Calculated properties

We ran scalar-relativistic LDA on a two-atom system of uncharged Cr and Sn in free space (lowest-energy electronic solution found, vs. two non-interacting atoms) (remark: not checked against measurements) and found that its interatomic potential at 1.3 Å is 43.64 eV, its interatomic potential at 1.4 Å is 27.87 eV, its interatomic potential at 1.5 Å is 17.47 eV, its interatomic potential at 1.6 Å is 10.58 eV, its interatomic potential at 1.8 Å is 3.073 eV and its interatomic potential at 2 Å is -0.083 eV.
We ran scalar-relativistic PBE0 on a two-atom system of uncharged Sn and Bi in free space (lowest-energy electronic solution found, vs. two non-interacting atoms) (remark: not checked against measurements) and found that its interatomic potential at 0.9 Å is 576.9 eV, its interatomic potential at 1 Å is 366.2 eV and its interatomic potential at 1.1 Å is 233.7 eV.
When a two-atom system of uncharged O and Ar in free space (lowest-energy electronic solution found, vs. two non-interacting atoms) is calculated with scalar-relativistic CCSD(T) (remark: not checked against measurements), the interatomic potential at 2.4 Å is 0.214 eV, the interatomic potential at 2.6 Å is 0.081 eV and the interatomic potential at 2.8 Å is 0.023 eV.
We ran scalar-relativistic CCSD(T) on a two-atom system of uncharged Li and Mo in free space (lowest-energy electronic solution found, vs. two non-interacting atoms) (remark: not checked against measurements) and found that its interatomic potential at 1.4 Å is 6.000 eV and its interatomic potential at 1.5 Å is 4.702 eV.
When a two-atom system of uncharged F and Cl in free space (lowest-energy electronic solution found, vs. two non-interacting atoms) is calculated with scalar-relativistic LDA (remark: not checked against measurements), the interatomic potential at 0.35 Å is 999.2 eV, the interatomic potential at 0.4 Å is 722.2 eV, the interatomic potential at 0.45 Å is 541.7 eV, the interatomic potential at 0.5 Å is 416.5 eV, the interatomic potential at 0.6 Å is 239.9 eV and the interatomic potential at 0.7 Å is 131.5 eV.
When an isolated pair of neutral H and Ba atoms (lowest electronic state found, relative to the separate atoms) is calculated with scalar-relativistic LDA (remark: not checked against measurements), the interatomic potential at 0.6 Å is 91.25 eV, the interatomic potential at 0.7 Å is 57.36 eV, the interatomic potential at 0.8 Å is 36.49 eV, the interatomic potential at 0.9 Å is 23.43 eV, the interatomic potential at 1 Å is 15.10 eV and the interatomic potential at 1.1 Å is 9.632 eV.
We ran scalar-relativistic LDA on a two-atom system of uncharged Cl and Ca in free space (lowest-energy electronic solution found, vs. two non-interacting atoms) (remark: not checked against measurements) and found that its interatomic potential at 1.6 Å is 4.703 eV, its interatomic potential at 1.8 Å is -1.019 eV and its interatomic potential at 2 Å is -3.693 eV.
We ran scalar-relativistic r2SCAN on a two-atom system of uncharged H and W in free space (lowest-energy electronic solution found, vs. two non-interacting atoms) (remark: not checked against measurements) and found that its interatomic potential at 0.07 Å is 8087.5 eV, its interatomic potential at 0.1 Å is 4609.2 eV, its interatomic potential at 0.125 Å is 3159.6 eV, its interatomic potential at 0.15 Å is 2267.2 eV, its interatomic potential at 0.2 Å is 1263.1 eV and its interatomic potential at 0.25 Å is 765.1 eV.
We ran scalar-relativistic Hartree-Fock on a two-atom system of uncharged Ga and Xe in free space (lowest-energy electronic solution found, vs. two non-interacting atoms) (remark: not checked against measurements) and found that its interatomic potential at 0.3 Å is 9972.0 eV, its interatomic potential at 0.35 Å is 6741.5 eV, its interatomic potential at 0.4 Å is 4748.0 eV, its interatomic potential at 0.45 Å is 3339.1 eV, its interatomic potential at 0.5 Å is 2405.1 eV and its interatomic potential at 0.6 Å is 1351.4 eV.
When a two-atom system of uncharged Br and Re in free space (lowest-energy electronic solution found, vs. two non-interacting atoms) is calculated with scalar-relativistic Hartree-Fock (remark: not checked against measurements; lacks spin-orbit coupling, which matters here), the interatomic potential at 1.8 Å is 5.771 eV, the interatomic potential at 2 Å is 0.847 eV and the interatomic potential at 2.2 Å is -1.503 eV.
When a two-atom system of uncharged Xe and Os in free space (lowest-energy electronic solution found, vs. two non-interacting atoms) is calculated with scalar-relativistic ωB97M-V (remark: not checked against measurements), the interatomic potential at 0.4 Å is 8709.6 eV, the interatomic potential at 0.45 Å is 6048.5 eV, the interatomic potential at 0.5 Å is 4352.4 eV, the interatomic potential at 0.6 Å is 2421.3 eV, the interatomic potential at 0.7 Å is 1399.4 eV and the interatomic potential at 0.8 Å is 832.8 eV.
When a two-atom system of uncharged V and Br in free space (lowest-energy electronic solution found, vs. two non-interacting atoms) is calculated with scalar-relativistic MP2 (remark: not checked against measurements), the interatomic potential at 0.4 Å is 2665.8 eV, the interatomic potential at 0.45 Å is 1862.1 eV, the interatomic potential at 0.5 Å is 1342.7 eV, the interatomic potential at 0.6 Å is 761.5 eV, the interatomic potential at 0.7 Å is 466.3 eV and the interatomic potential at 0.8 Å is 292.3 eV.
We ran scalar-relativistic ωB97M-V on a two-atom system of uncharged Ru and Hg in free space (lowest-energy electronic solution found, vs. two non-interacting atoms) (remark: not checked against measurements) and found that its interatomic potential at 0.9 Å is 446.3 eV, its interatomic potential at 1 Å is 277.3 eV, its interatomic potential at 1.1 Å is 177.4 eV, its interatomic potential at 1.2 Å is 115.9 eV, its interatomic potential at 1.3 Å is 76.59 eV and its interatomic potential at 1.4 Å is 50.93 eV.
When a two-atom system of uncharged Pd and W in free space (lowest-energy electronic solution found, vs. two non-interacting atoms) is calculated with scalar-relativistic r2SCAN (remark: not checked against measurements), the interatomic potential at 0.9 Å is 392.8 eV and the interatomic potential at 1 Å is 236.1 eV.
When an isolated pair of neutral P and Ru atoms (lowest electronic state found, relative to the separate atoms) is calculated with scalar-relativistic r2SCAN (remark: not checked against measurements), the interatomic potential at 1.1 Å is 60.12 eV, the interatomic potential at 1.2 Å is 35.86 eV, the interatomic potential at 1.3 Å is 20.71 eV, the interatomic potential at 1.4 Å is 11.16 eV, the interatomic potential at 1.5 Å is 5.098 eV and the interatomic potential at 1.6 Å is 1.308 eV.
When a two-atom system of uncharged Zn and Br in free space (lowest-energy electronic solution found, vs. two non-interacting atoms) is calculated with scalar-relativistic ωB97M-V (remark: not checked against measurements), the interatomic potential at 1.2 Å is 44.03 eV, the interatomic potential at 1.3 Å is 27.95 eV, the interatomic potential at 1.4 Å is 17.40 eV, the interatomic potential at 1.5 Å is 10.42 eV, the interatomic potential at 1.6 Å is 5.809 eV and the interatomic potential at 1.8 Å is 0.845 eV.
When an isolated pair of neutral Cr and As atoms (lowest electronic state found, relative to the separate atoms) is calculated with scalar-relativistic LDA (remark: not checked against measurements), the interatomic potential at 1.2 Å is 39.42 eV, the interatomic potential at 1.3 Å is 24.04 eV, the interatomic potential at 1.4 Å is 14.04 eV, the interatomic potential at 1.5 Å is 7.380 eV, the interatomic potential at 1.6 Å is 3.062 eV and the interatomic potential at 1.8 Å is -1.372 eV.
We ran scalar-relativistic ωB97M-V on a two-atom system of uncharged He and Se in free space (lowest-energy electronic solution found, vs. two non-interacting atoms) (remark: not checked against measurements) and found that its interatomic potential at 0.3 Å is 569.0 eV, its interatomic potential at 0.35 Å is 397.7 eV, its interatomic potential at 0.4 Å is 290.2 eV, its interatomic potential at 0.45 Å is 217.5 eV, its interatomic potential at 0.5 Å is 165.2 eV and its interatomic potential at 0.6 Å is 96.11 eV.
We ran scalar-relativistic CCSD(T) on an isolated pair of neutral Zn and Rh atoms (lowest electronic state found, relative to the separate atoms) (remark: not checked against measurements) and found that its interatomic potential at 1.3 Å is 34.98 eV, its interatomic potential at 1.4 Å is 21.84 eV, its interatomic potential at 1.5 Å is 13.48 eV, its interatomic potential at 1.6 Å is 8.128 eV, its interatomic potential at 1.8 Å is 2.150 eV and its interatomic potential at 2 Å is -0.177 eV.
When a two-atom system of uncharged Se and Pd in free space (lowest-energy electronic solution found, vs. two non-interacting atoms) is calculated with scalar-relativistic PBE0 (remark: not checked against measurements), the interatomic potential at 0.8 Å is 453.5 eV, the interatomic potential at 0.9 Å is 283.3 eV, the interatomic potential at 1 Å is 174.6 eV, the interatomic potential at 1.1 Å is 106.9 eV, the interatomic potential at 1.2 Å is 65.49 eV and the interatomic potential at 1.3 Å is 39.84 eV.
We ran scalar-relativistic PBE0 on an isolated pair of neutral O and Ga atoms (lowest electronic state found, relative to the separate atoms) (remark: not checked against measurements) and found that its interatomic potential at 0.125 Å is 11728.5 eV, its interatomic potential at 0.15 Å is 8435.6 eV, its interatomic potential at 0.2 Å is 4790.1 eV, its interatomic potential at 0.25 Å is 3011.5 eV, its interatomic potential at 0.3 Å is 2039.1 eV and its interatomic potential at 0.35 Å is 1389.6 eV.
We ran scalar-relativistic Hartree-Fock on an isolated pair of neutral Mn and Sr atoms (lowest electronic state found, relative to the separate atoms) (remark: not checked against measurements) and found that its interatomic potential at 1.2 Å is 54.89 eV, its interatomic potential at 1.3 Å is 38.28 eV, its interatomic potential at 1.4 Å is 27.44 eV, its interatomic potential at 1.5 Å is 20.29 eV, its interatomic potential at 1.6 Å is 15.53 eV and its interatomic potential at 1.8 Å is 9.663 eV.
We ran scalar-relativistic Hartree-Fock on a two-atom system of uncharged Kr and Os in free space (lowest-energy electronic solution found, vs. two non-interacting atoms) (remark: not checked against measurements; lacks spin-orbit coupling, which matters here) and found that its interatomic potential at 1.1 Å is 148.5 eV, its interatomic potential at 1.2 Å is 96.78 eV, its interatomic potential at 1.3 Å is 64.25 eV, its interatomic potential at 1.4 Å is 43.38 eV, its interatomic potential at 1.5 Å is 29.77 eV and its interatomic potential at 1.6 Å is 20.66 eV.
We ran scalar-relativistic Hartree-Fock on a two-atom system of uncharged F and V in free space (lowest-energy electronic solution found, vs. two non-interacting atoms) (remark: not checked against measurements) and found that its interatomic potential at 0.125 Å is 10257.6 eV, its interatomic potential at 0.15 Å is 7475.5 eV, its interatomic potential at 0.2 Å is 4293.0 eV, its interatomic potential at 0.25 Å is 2666.3 eV, its interatomic potential at 0.3 Å is 1771.8 eV and its interatomic potential at 0.35 Å is 1245.0 eV.